First-principles data

formula & space group & case & functional & result \\
\hline
Na₂ZnS₂ & #72 & - & r2SCAN meta-GGA & net spin moment 0.00 μB per atom \\
YAgSe₂ & #19 & - & HSE06 hybrid DFT & calculated bandgap energy 1.99 eV \\
Ag6TcF12 & R-3 & (0001) surface & r2SCAN meta-GGA & work function Φ 6.33 eV \\
BaVN₂ & #129 & - & r2SCAN meta-GGA & average volume per atom 15.4 Å^3/atom \\